First-principles data

formula, space group, case, theory, computed smallest direct gap [eV]
KNaSe, No. 129, using the NaAgSe cell parameters, PBEsol0, 4.909
Ge2As2Te5, No. 164, at a pressure of 0.5 GPa, rev-vdW-DF2, 0.346